Simulation summary

## zinc substituted for silicon at the (112)[1-10] symmetrical tilt grain boundary in C11b-structured MoSi2, 0.82 nm² per solute atom
r²SCAN results
remark: not checked against measurements
solute segregation energy to the energetically preferred site from a substitutional site in bulk MoSi2 (negative if bound): -0.26 eV